Computed values

ordered Cs0.5K1.5S3 (Cm, no. 8) by PBEsol => mass density 2.656 g/cc, average nearest-neighbour interatomic distance 2.536 Å, length of lattice vector a 10.01 Å, lattice constant b 7.365 Å, unit cell dimension c 7.506 Å, lattice angle β of the conventional cell 91.31 °
NaTiO2 (R3m, no. 160), neutral sodium-site vacancy, periodic cell with 28 atoms by r2SCAN+D3(BJ) => electronic density of states near the Fermi level (within about 0.4 eV) 0.443 states/eV per atom
Ba2ScTaO6 (Pmm2), neutral H interstitial, 30-atom cell, from the pure elements by MACE-MPA-0 (machine-learned potential) => E_form 0.27 eV
BeZnSe2 (P3m1, no. 156) by PBE => length of lattice vector a 3.851 Å, unit cell dimension c 6.373 Å
MgTiCu2 (P4/mmm), (110) surface, 6.6 Å film by PET-OMat-S (machine-learned potential) => specific surface energy 1.37 J/m²
copper gallium sulfide (P3m1, no. 156) by SevenNet-0 (machine-learned potential) => B0 65 GPa [experiment: CuGaS2 (chalcopyrite, I-42d): bulk modulus 96 GPa]
lithium niobate (C2/m, no. 12) by LDA (remark: doubtful) => harmonic average of the effective mass of holes over crystal directions 1.351 m_0
inverse Heusler Mn2RuSi (110), 4.1-Å-thick slab by PBEsol => WF 4.40 eV
FePtNi6 (P4/mmm, no. 123), neutral nickel-site vacancy (next to 4 Fe and 8 Ni), periodic cell with 32 atoms by PBE => mean outward displacement of first-shell atoms from the defect site -0.028 Å, max. displacement of host atoms 0.039 Å
willemite-II Si3N4 (I-43d) by PBEsol => formation enthalpy -1.14 eV/atom [experiment: Si3N4 (phase not stated): formation enthalpy -787.8 kJ/mol (298.15 K)]
TiMoN2 (P-3m1, no. 164), neutral titanium-on-molybdenum antisite, +0.5% biaxial (0001) strain, 36-atom supercell, elemental reference states by rev-vdW-DF2 (remark: doubtful: it includes the strain energy of another functional's geometry) => E_form -1.92 eV
SnSiO4 (P21) by PBE => formation enthalpy -2.04 eV/atom
SrCu2As2 (Fmmm) by SevenNet-l3i5 (machine-learned potential) => atomic volume 19.3 Å³/atom
yttrium oxytelluride (I4/mmm, no. 139), lead dopant on an yttrium site, doped with 25% lead by r2SCAN => length of lattice vector a 3.945 Å, unit cell dimension c 13.34 Å, mean distance between the dopant and its 4 nearest neighbours 2.410 Å, relative change in volume per atom 8.142 %
Ir3Rh (I4/mmm, no. 139), neutral rhodium-on-iridium antisite (site 1 of 2), Rh-rich case, periodic cell with 32 atoms by LDA (remark: doubtful: it includes the strain energy of another functional's geometry) => E_form -0.06 eV
diniobium carbide (P-3m1, no. 164), boron dopant on a carbon site, -1% biaxial strain in the (0001) plane, 1/9 doping by r2SCAN => substitution energy 0.84 eV
Pt3CoSi4 (Cm) by PBEsol => formation enthalpy -0.73 eV/atom
Cu (Fm-3m), Mn substituting for Cu, 1 in 27 by PBEsol => electronic density of states near the Fermi level (within about 0.4 eV) 0.334 states/eV per atom, DOS spin polarization near EF -16.58 %, net spin magnetisation per cell 3.604 μB, largest atomic spin magnetic moment 3.453 μB
AlPb (P4/mmm) by PET-MAD-S 1.6 (machine-learned potential) => atomic volume 24.3 Å³/atom
Sb4SSeTe4 (Cm), sheet, 2 layers by PBE+D3(BJ) => computed minimum direct band gap 0.382 eV
NbSSe (P6_3mc, no. 186), 2D slab, 3-layer slab by SCAN => electronic density of states near the Fermi level (within about 0.2 eV) 0.875 states/eV per atom
α-SnS (Pnma), sheet, 3 layers by rVV10 => cleaving energy 0.55 J/m²
ZrTi2N3 (C2/m, no. 12) by vdW-DF-cx => electronic density of states near the Fermi level (within about 0.4 eV) 0.424 states/eV per atom
Sc3BiO6 (R3, no. 146), neutral scandium-site vacancy (site 1 of 3), 40-atom simulation cell, with respect to the elemental phases by PBEsol (remark: doubtful) => E_form 10.58 eV